[ωB97M-V/SMD//B3LYP-D4] second transition state in the aqueous cleavage of the Si-O bond of Si(OH)3-OSi(NH2)3 (a cluster model of silicon oxynitride) by HF2⁻, 3 further explicit waters, etchant at 1 mol/L, associative path; at this point: Si-O breaks: Si-O Wiberg bond order (bond to the leaving group) = 0.21, intrinsic atomic orbital charge on the central Si = 1.93 e, intrinsic atomic orbital charge on the leaving O = -1.05 e
[LAK on r2SCAN geometries] a-InGaZnO (In:Ga:Zn = 1:1:2), Zn atom (bonded to 4 O; 3.94 Å from the defect) at an O vacancy (charge +2; the missing O was bonded to 4 Zn; nearest metals Zn at 2.2 Å, Zn at 2.5 Å, Zn at 2.6 Å, Ga at 3.3 Å and Ga at 3.6 Å) (remark: such values missed their lab check; a learned potential made the glass; the sign means little, as η is near 1): quadrupole coupling C_Q of ⁶⁷Zn = 21.1 MHz
[r²SCAN] w-AlN with 6.25% Zr and 2.08% compensating vacancies on the cation sublattice, (0001) film at +2% biaxial strain, one quasi-random Al44Zr3N48 cell, lowest unconstrained path found for polarization reversal in 48 formula units (remark: not checked against measurements): switching barrier = 64.0 meV per formula unit
[RPBE on r2SCAN geometries] orthorhombic zirconium disilicide (ZrSi2) (Cmcm, no. 63), Y on the Zr site (Y_Zr) (remark: not checked against measurements): solution energy (against bulk Y and bulk Zr) = 0.49 eV
[rev-vdW-DF2] Ir(100): cyclo[C(CHO)CHCHCHCH]* → cyclo[C(CO)CHCHCHCH]* + H*: C-H distance in the transition state (breaking bond) = 1.45 Å, magnitude of the transition state's imaginary frequency (rigid slab) = 708 cm-1, net Bader charge on the adsorbate in the transition state = -0.54 e, zero-point correction to the forward barrier = -0.17 eV
[HSE06] corundum (aluminum(III) oxide), Ca–Zr defect pair (Ca_Al–Zr_Al), charge -1, spin 1/2, about C3 symmetry, nucleus: Ca with 6 O at 2.09 to 2.29 Å, part of the defect, 2.84 Å from the atom with the most spin: quadrupole coupling eQVzz/h of ⁴³Ca = -4.42 MHz, field-gradient asymmetry η = 0.00, net spin on the atom (in its Voronoi cell) = 0.048 electrons, net s spin on the atom (in its PAW sphere) = 0.002 electrons, net d spin on the atom (in its PAW sphere) = 0.036 electrons
[r2SCAN ΔSCF on r2SCAN+rVV10 geometries] pristine W(110), surface W atom (bonded to 10 W, and to N and Ti of the adsorbate; 0.1 Å above the adsorbate-free surface's top heavy atom) beside the adsorbed product of the step Ti(NMe2)3* → Ti(NMe2)2* + NMe2* (earlier: Ti(NMe2)4 dissociates at its bond to NMe2), coverage 0.88 per nm² (remark: its lab check passed, but had no case like this; the product may have lower forms): core-level W 4f7/2 binding energy (from the Fermi level, calibrated to one measured line) = 31.27 eV, core-level W 4f7/2 binding-energy shift (relative to the substrate's own line) = -0.12 eV, initial-state part of the W 4f7/2 shift (relative to the substrate's own line) = 0.03 eV, final-state (screening) part of the W 4f7/2 shift (relative to the substrate's own line) = -0.15 eV
[r²SCAN] trigonal silicon(IV) oxide (SiO2) (P3121, no. 152), (01-11) slab, α-quartz structure, 16.7 Å slab, relaxed in the 1×1 cell, cut between atomic planes 0.94 Å apart, with O outermost on both sides (remark: the slab may have begun to change phase, so it may depend on the thickness; the clean faces are a reconstruction, which may need heat to form; may depend on the slab's thickness; the indices depend on the axes' setting, which may be turned 180° about c from the usual one; may be a surface state): depth of the highest filled level below the vacuum level = 8.35 eV